DFT results

According to an optimally tuned hybrid (PBE-based), ScAlCO (R-3m, #166) has a calculated excess of the least direct gap over the band gap, by the optimally tuned hybrid of 1.13 eV, a tuned share of exact exchange at short range of 16.3 % and a spread of the Wannier function that it's tuned on of 2.40 Å².
According to DFT (r2SCAN), Y3S2 (R-3m) has a shear modulus of 46 GPa and a Young's modulus of 114 GPa.
According to DFT (r2SCAN), Cs2SiSe4 (C2/m, #12) has a bulk modulus of 13 GPa.
According to DFT (r2SCAN), the (10-10) surface plane of Zr5Zn4 (P63/mcm, #193) has an adsorption energy of H by r2SCAN of -1.25 eV.